At the PBEsol level, Ca2Zn3Ge (Pmc21) shows a density of states within about 0.4 eV of the Fermi level of 0.377 states/eV per atom.

At the HSE06 level, Ag at the Mg position in MgZrIn6 (P4/mmm, no. 123) (substitution level 1/4) shows a density of states within about 0.4 eV of the Fermi level of 0.396 states/eV per atom.